First-principles data

thermal atomic layer deposition of PtSi from sequential Pt(CH₂CHCH₂)₂ and Si₂H₆ pulses on the silicon-terminated PtSi(011) surface (lattice parameters b < a < c), doses: 10 Pa for 2 s then 100 Pa for 10 s, with 5 s purges / a mean-field microkinetic model on optB88-vdW//rev-vdW-DF2 (worse than guessing on published processes) (remark: this model missed its lab check; growth from the precursor alone may be false; the model has no sink for the precursor's carbon, so any that stays limits growth; saturation is unsure, as dense layers rebuild the surface; no growth of PtSi, with solid C favoured; that may be false, as this functional puts deposition too far uphill; not yet steady; a gap in growth may be false, as a full layer can jam in the model) / net Pt growth per cycle (200 °C): 0.0053 atoms/nm² / net Si growth per cycle (200 °C): 0.0053 atoms/nm² / net Pt growth per cycle (300 °C): 0.00 atoms/nm² / net Si growth per cycle (300 °C): 0.00 atoms/nm²